Formula  Symmetry  Method  Remark  Volume [Å3/atom]
tetragonal Mg$_3$CuZn$_2$  P4/mmm, tetragonal  PET-MAD-S 1.6 (machine-learned potential)  doubtful: it relaxed to a cell whose proportions differ from the given one's by over 8%  16.4
cubic MgYPt$_2$  Fm-3m, cubic  SCAN+rVV10  -  18.1
Ni2In-type dicobalt germanide  -  GGA-PBEsol  -  11.1
tetragonal LiZn$_2$AlSe$_4$  I-4, tetragonal  OFR2  -  22.3
tetragonal RbMgBi  P4/nmm, tetragonal  B1WC  -  34.9
NaLi5  P-62m  r²SCAN  -  23.9
Sc2RhNi  P4/mmm  HSE06  -  16.1
tetragonal Rh$_2$AgIn  P4/mmm, tetragonal  SCAN+rVV10  -  15.7
tetragonal Zr$_2$VC$_2$N  I4/mmm, tetragonal  MACE-MPA-0 (machine-learned potential)  -  12.0
trigonal ScGaAl$_2$N$_4$  P3m1, trigonal  GGA-PBEsol  -  11.6
rhombohedral GaAlB$_2$N$_4$  R3m, rhombohedral  LAK  -  8.5
orthorhombic Cu$_2$CdSnTe$_2$S$_2$  Fmm2, orthorhombic  vdW-DF2  -  28.9